DFT results

DFT (PBEsol) run on ZrHf5N6O3 (#8) finished: ΔH_mix relative to Hf2N2O (Cm) and Zr2N2O (Cm) = 2.62 meV atom⁻¹